Q: What does r2SCAN meta-GGA give for O3 Rh1 Sc1 in Ibca?
A: The density is 5.72 g/cm³, the energy above competing phases is 86 meV/atom and the cohesive energy is 5.89 eV/atom.

Task: estimate the r²SCAN+rVV10 result for Ag14 Te1 in P4/nmm.
Answer: density 9.93 g/cm³, energy above competing phases 26 meV/atom, cohesive energy 3.11 eV/atom and states at Fermi level 0.30 per eV per atom

Task: estimate the r²SCAN+rVV10 result for RhAsSe in Pca21.
Answer: density 8.09 g/cm³, energy above competing phases -138 meV/atom and cohesive energy 4.54 eV/atom
Experimentally, RhAsSe (pyrite-type derivative) has a density of 8.16 g/cm³ (298 K, X-ray density).

Q: What does r2SCAN meta-GGA give for As1 Ga1 S2 Zn2 in Imm2?
A: The density is 4.55 g/cm³, the energy above competing phases is 24 meV/atom and the cohesive energy is 3.21 eV/atom.